With PBE, we obtain for ordered Sn₀.₅Si₀.₅O₂ (P2) a computed widest gap near the Fermi level of 2.651 eV and a computed gap between filled and empty levels of 2.651 eV.
Calculations on a (010)-oriented O₅Ta₂ surface (Cmmm) (6.6 Å thin film) with PBE yield a surface energy of 0.6 J/m2.